SiO2 on Si0.75Ge0.25(110) strained to Si, Si dangling bond (backed by three Si, a centre of the Pb family) near the interface, 0.9 Å into the Si0.75Ge0.25 from interface 1, total charge 0, reaction: Si• + NH3 → Si-NH2 + H by HSE (remark: one path at one site in one model; the bonds that change differ from those named; the released atom ends up bonded, not free; not checked against measurements) => energy of the transition state relative to the neutral dangling bond alone and NH3 in the gas 1.01 eV
(111) face of bare iridium, ordered monolayer of the amine C18H39N (R-NH2 → RNH2*, R = octadecyl), molecular coverage 4.49 nm⁻², 2 per periodic cell by rev-vdW-DF2 (remark: this kind of calculation missed its lab check; such changes were mostly too negative) => change in work function on coating -3.45 eV
shorted HfO<sub>2</sub>-based FeCAP (Pca21 phase, (001) orientation) with WSi<sub>2</sub>(001) electrodes terminated by silicon, 8 cation planes thick, tetragonal WSi2 strained to fit the film, abrupt single-domain model, polarization counted from cubic fluorite, polarized from bottom to top, with one O moved from the film's outermost layer into the electrode at the bottom interface, one per 52 Å², neutral cell by PBEsol on r2SCAN+rVV10 geometries (remark: the same calculation in r2SCAN+rVV10 missed its lab check) => energy to move that O into the electrode 3.61 eV
AlN (aluminium nitride) in P6<sub>3</sub>mc, No. 186, ordered Y-for-Al substitution (1 per 4 Al sites), WZ, Al<sub>3</sub>YN<sub>4</sub> cell, P3m1, net charge 0, full Y (0001) planes, pure shear on the (10-10)[-12-10] slip system, other σ<sub>ij</sub> relaxed by r²SCAN (remark: the cell distorts with no load, and only one orientation of that was followed; a plane has slipped, so the cell is no longer wurtzite) => strain normal to the plane (at 21% shear strain) 3.2 %, strain normal to the plane (at 24.5% shear strain) 3.8 %
Si<sub>0.5</sub>Ge<sub>0.5</sub>(100) with all dimers as OH–Si–Ge–H, alternating in orientation along the row, O atom (in C5H13AlO; bonded to C and Al, and to Si of the surface) of reacted AlMe2(OiPr) (turned into C5H14AlO2 (with OH from the slab, on Si)), adsorbate coverage of 0.82 per nm² by PBEsol ΔSCF on r2SCAN+rVV10 geometries (remark: its lab check passed, but had no case like this; one random arrangement of the alloy; other products may be lower) => core-level O 1s binding energy (from the vacuum level of the adsorbate-free surface, calibrated to one measured line) 536.99 eV
antipolar Pbca phase of HfO<sub>2</sub> with Al substituted on 12.5% of the cation sites and 3.12% of the O sites vacant for charge compensation, coherent with the (111) plane of the polar phase at +2% biaxial strain, in its own most stable orientation, one SQS supercell (Hf<sub>28</sub>Al<sub>4</sub>O<sub>62</sub>) by r2SCAN+rVV10 => effective coordination number of Al 5.0, mean bond length of Al 1.905 Å, effective coordination number of Hf 6.5, mean bond length of Hf 2.132 Å, effective coordination number of O 3.2, mean bond length of O 2.097 Å
a free-standing (111) film of 3 cation layers cut from polar orthorhombic (Pca21) Hf0.5Zr0.5O2, polar axis c, Hf and Zr in alternate planes, with 4 × (O replaced by 2 F) on each face per 45 Å² cell by HSE06 on r2SCAN+rVV10 geometries (remark: not checked against measurements; it may have no barrier to the lower form; only metastable; the k-mesh can miss a band edge) => electron affinity (polarization's negative face) 5.00 eV
amorphous In-Ga-O with In:Ga = 1:5, O atom (bonded to 3 Ga at 1.84 to 1.89 Å) (the 3rd highest in coupling of 3 such), non-defective cell, melt-quench realization 6 by LAK on r2SCAN geometries (remark: such values missed their lab check; a learned potential made the glass) => quadrupole coupling C_Q of ¹⁷O 4.94 MHz
Pt at the Cu(111)/bilayer graphene coincidence interface, 1 solute per 0.66 nm², 12:13 surface-cell coincidence, twist 16.1°, graphene strain -1.5% and -1.5% by r2SCAN+rVV10 (remark: the same calculation in r2SCAN missed its lab check; an idealized interface, with no sites tried inside the graphene) => Rice-Wang change in the work of separation per solute atom (negative if embrittling) (solute on the graphene fracture surface) 5.17 eV, change in the work of separation per area (solute on the graphene fracture surface) 1.26 J/m²
zincblende gallium monoarsenide, gallium-site boron neighboring an interstitial hydrogen atom, charge 0, spin 1/2, about C3v symmetry, nucleus: Ga with 4 As at 2.44 to 2.46 Å, 5.95 Å from the atom with the most spin, mean of 3 alike by DD-PBE0 on HSE06 geometries (remark: the isotropic part lacks core polarization) => isotropic ⁶⁹Ga hyperfine coupling a 46.0 MHz, axial ⁶⁹Ga hyperfine coupling b (A∥ = a + 2b) 3.79 MHz
Rh(EtCp)(COD)/purge/H<sub>2</sub>/purge recipe for thermal ALD of Rh on Rh(211), doses: 10 Pa for 2 s then 100 Pa for 10 s, with 5 s purges, cod: 1,5-cyclooctadiene by a mean-field microkinetic model on optB88-vdW//rev-vdW-DF2 (worse than guessing on published processes) (remark: this model missed its lab check; every site acts as a step edge in the model; the precursor already loosens a ligand as it lands; the model has no sink for the precursor's carbon, so any that stays limits growth; self-limited growth) => net Rh growth per cycle (300 °C) 1.2 atoms/nm², net Rh growth per cycle (400 °C) 1.3 atoms/nm²
2H-WSe2 in P63/mmc, P on Se's site, 2H polytype, at the measured lattice, charge 0, C3v symmetry, atom: the defect's P, with 3 W as neighbours by r²SCAN => single-atom (Einstein) wavenumber (stiffest axis, with all other atoms held) 345 cm-1, single-atom (Einstein) wavenumber (middle axis, with all other atoms held) 341 cm-1, single-atom (Einstein) wavenumber (softest axis, with all other atoms held) 336 cm-1
ZrB2 in P6/mmm, cleavage on the (10-11) plane, AlB2-type structure, cut between atomic planes 1.45 Å apart, with B outermost on both sides by r²SCAN => rigid separation energy (at a rigid opening of 0.15 Å) 0.222 J/m², rigid separation energy (at a rigid opening of 0.3 Å) 0.747 J/m², rigid separation energy (at a rigid opening of 0.45 Å) 1.420 J/m², rigid separation energy (at a rigid opening of 0.53 Å) 1.812 J/m², rigid separation energy (at a rigid opening of 0.6 Å) 2.147 J/m², rigid separation energy (at a rigid opening of 0.8 Å) 3.066 J/m²
rutile SnO2 in P42/mnm, Al on Sn's site next to Nb on Sn's site, charge +1, spin 1/2, about Cs symmetry, nucleus: Nb with 6 O at 1.89 to 2.08 Å, part of the defect, 4.69 Å from the atom with the most spin by DD-PBE0 on HSE06 geometries (remark: not checked against measurements) => quadrupole coupling eQVzz/h of ⁹³Nb -64.6 MHz
amorphous In-Ga-Zn oxide (In:Ga:Zn = 5:1:3), O atom (of a hydroxyl; neighbours Zn at 2.05 Å (which has 5 O), In at 2.15 Å (5 O), In at 2.21 Å (5 O); H at 0.995 Å; 0.99 Å from the defect) at interstitial H (charge -1; as a hydroxyl; nearest metals In at 2.5 Å, In at 2.5 Å, Zn at 2.5 Å, In at 2.6 Å and In at 2.7 Å) by HSE06 on r2SCAN geometries (remark: such values missed their lab check; a learned potential made the glass; it may ionize in a larger cell; metals trap two of the electrons, and in HSE06 such forms are almost never as stable as charge +1; includes a lasting rearrangement of the glass) => quadrupole coupling C_Q of ¹⁷O -5.00 MHz, field-gradient asymmetry η 0.47
As on Ga's site near the interface of Al2O3 on cation-terminated In0.5Ga0.5As(001), 9.3 Å into the In0.5Ga0.5As from interface 2, the lower cation-terminated (001) face of In0.5Ga0.5As against Al2O3, at a site bonded to 4 As by TASK (remark: one site in one model; shallow levels aren't counted) => stable charge with the Fermi level at the VBM of In0.5Ga0.5As 2 e, stable charge with the Fermi level at the CBM of In0.5Ga0.5As 0.00 e